Formula & Symmetry & Functional & Mean atomic volume [A^3/atom] \\
\hline
Nb₂HfSi₆ & C222 & PET-OMat-S (machine-learned potential) & 15.2 \\
In₅SbSe₂Te₇ & P3m1 & r2SCAN+D3(BJ) & 30.2 \\